Computed values

compound  space group  case  theory  remark  result
ordered Mg$_{0.5}$Zn$_{0.5}$O  P4/mmm, tetragonal  uniaxial [100] strain of +2%, laterally clamped  LDA (VWN)  doubtful  hole eff. mass (directional harmonic avg.) 0.732 m0
M'-yttrium tantalate  -  -  TPSS  -  hole eff. mass (directional harmonic avg.) 1.925 m0
Pb$_{4}$MgSe$_{3}$Te$_{2}$  R3m, rhombohedral  -  r2SCAN  -  hole eff. mass (directional harmonic avg.) 0.181 m0
Mg3In2GeO8  Cm  -  LDA  doubtful  hole eff. mass (directional harmonic avg.) 4.157 m0
InGaAl2N4  #187  at 6 GPa  LDA  -  hole eff. mass (directional harmonic avg.) 0.577 m0
ordered Sn$_{0.75}$Ge$_{0.25}$O$_{2}$  Immm, orthorhombic  +1.5% (100) biaxial strain, out-of-plane dimension fixed  r2SCAN  -  hole eff. mass (directional harmonic avg.) 1.450 m0; total energy per atom referenced to zero strain 6.017 meV/atom; avg. in-plane stress (+ = tension) 5.963 GPa
α-chromium(III) oxide  -  -  r2SCAN  doubtful  hole eff. mass (directional harmonic avg.) 3.334 m0
ordered In$_{0.75}$Ga$_{0.25}$P  Cm, monoclinic  -  PBE  -  hole eff. mass (directional harmonic avg.) 0.141 m0
Al3Nb3N8  R-3m  -  optB88-vdW  -  hole eff. mass (directional harmonic avg.) 0.588 m0
ordered Mg$_{0.25}$Zn$_{0.75}$O  P3m1, trigonal  -1.5% (10$\bar{1}$0) biaxial strain, out-of-plane dimension fixed  PBEsol  -  hole eff. mass (directional harmonic avg.) 0.696 m0; total energy per atom referenced to zero strain 5.557 meV/atom; avg. in-plane stress (+ = tension) -4.799 GPa
MgCdZn2O4  Pm  -  mBJ  -  hole eff. mass (directional harmonic avg.) 1.230 m0
LiNbO3-type nickel(II) titanate  -  -  PBEsol  doubtful  hole eff. mass (directional harmonic avg.) 3.783 m0
MgSnO$_{2}$  P4mm, tetragonal  -  vdW-DF2  -  hole eff. mass (directional harmonic avg.) 1.875 m0
Se3Cl2  P21/c  +1.2% uniaxial strain along [100]  LDA  doubtful  hole eff. mass (directional harmonic avg.) 1.739 m0
In$_{2}$GaAl$_{3}$N$_{6}$  P31m, trigonal  -  RPBE  -  hole eff. mass (directional harmonic avg.) 0.491 m0
Cs$_{2}$NaInCl$_{6}$ (cesium sodium indium chloride)  P4/mmm, tetragonal  under 8 GPa  r2SCAN  doubtful  hole eff. mass (directional harmonic avg.) 1.744 m0